Computed values

Within HSE06 hybrid DFT, ordered In0.75Al0.25N (No. 8) is found to have a heat of formation of -0.26 eV atom⁻¹.
NiInF6 (P-1) was studied in r2SCAN meta-GGA, where its heat of formation equals -2.35 eV atom⁻¹.